First-principles data

SeS5 in C2 / PBE+D3(BJ) (remark: doubtful: the cell and its end members may not have kept one structure) / mixing energy relative to Se and S in the P3221 structure: 14.16 meV atom⁻¹
Se2S in C2 / PBE+D3(BJ) / mixing energy relative to Se and S in the P3221 structure: 22.28 meV atom⁻¹